Calculated properties

Crystal  System  Functional  Mean Fermi velocity [×10⁵ m/s]
C15 LaIr$_2$  geometry optimized at the r²SCAN level  DFT-PBEsol  3.76